Q: What does r2SCAN+rVV10 give for the reaction Si-H + HF → Si-F + H2 of one molecule with one Si-H bond in a-SiC:H (42 at.% H, Si40C44H60) (at one 1.5 Å bond picked for a low product, with the attacked Si bonded to 1 H and 3 C, and the leaving H to 1 Si, before the molecule comes) (remark: the glass is a bond-switching model)?
A: The q_Bader(attacked Si) is 2.72 e and the partial charge (Bader) on the leaving H is -0.68 e.

Q: What does r2SCAN+rVV10 give for the reaction Si-O + H2 → Si-H + H-O of one molecule with one Si-O bond in organosilicate glass (SiCOH) with CH2 as a quarter of its bridges (modelled as Si32C16O48H32) (at one 1.63 Å bond picked for a low transition state, with the attacked Si bonded to 3 O and 1 C, and the leaving O to 2 Si at an angle of 127° to the bond, in the product) (remark: the glass is a bond-switching model)?
A: The q_Bader(attacked Si) is 3.03 e, the partial charge (Bader) on the leaving O is -1.45 e, the net atomic charge of the molecule's attacking H from Bader analysis is -0.68 e and the Bader charge on the transferred H atom is 0.65 e.

Task: estimate the r2SCAN+rVV10 result for the reaction Si-O + NH3 → Si-NH2 + H-O of one molecule with one Si-O bond in non-crystalline Si4O5N2 (initial state with the molecule beside one typical 1.61 Å bond, which joins the target Si (neighbors: 3 O, 1 N) to the leaving O (neighbors: 2 Si, bond angle 149°)) (remark: a learned potential made the glass).
Answer: q_Bader(attacked Si) 3.24 e, partial charge (Bader) on the leaving O -1.64 e, Bader charge q of the N from the incoming molecule -1.22 e and Bader charge on the transferred H atom 0.40 e

Task: estimate the r2SCAN+rVV10 result for the reaction Si-C + CH3OH → Si-OCH3 + H-C of one molecule with one Si-C bond in hydrogenated amorphous silicon carbon nitride (SiCN:H) with 39 at.% H (model composition Si36N22C28H54) (at one 1.89 Å bond picked for a low product, with the attacked Si bonded to 1 H, 1 N and 2 C, and the leaving C to 1 H and 3 Si at angles of 90°, 110° and 146° to the bond, before the molecule comes) (remark: the glass is a bond-switching model).
Answer: q_Bader(attacked Si) 2.83 e and partial charge (Bader) on the leaving C -2.11 e